Simulation summary

RbCaI3 (R-3c) was studied in r²SCAN+rVV10, where its magnetic moment equals 0.00 μ_B/atom. Within r²SCAN, PtB2 (R-3m) is found to have an atomic volume of 10.5 Å³/atom. Within r²SCAN, Li3PS4 (Cm) is found to have a d_h of 10.0 pC/N, a largest shear piezoelectric strain constant of 30.7 pC/N and a maximum thickness-shear electromechanical coupling coefficient k² of 8.9 %. Within r²SCAN, La2RhGe3 (P-6m2) is found to have a ΔH_f of -0.84 eV atom⁻¹. BiPaO4 (P4/mmm) was studied in r²SCAN, where its high-frequency dielectric constant equals 6.42, its wavenumber of the softest optical phonon equals 80 cm-1 and its highest zone-centre vibrational frequency including the LO shift equals 584 cm-1. Within r²SCAN, Zr2MoPd (P4/mmm) is found to have a D_calc of 8.60 g/cc, an energy above the convex hull of competing phases of -12 meV/atom and a N(E_F) of 0.60 per eV per atom. Within a learned potential, on a structure that the potential relaxed and DFT didn't, KBSe2 (C2/m) is found to have a MLIP-relaxed volume (no DFT relaxation) of 25.33 Å³/atom, a MLIP formation energy (MLIP-relaxed structure, no DFT relaxation) of -0.717 eV atom⁻¹ and a machine-learned force field energy above the hull of competing phases (MLFF-optimised geometry, not optimised by DFT) of 50 meV/atom. Within r²SCAN, ScHfN2 (P63/mmc) is found to have a D_calc of 9.12 g/cc, an energy above the convex hull of competing phases of 78 meV/atom, a cohesive energy of 7.03 eV atom⁻¹ and a N(E_F) of 0.33 per eV per atom.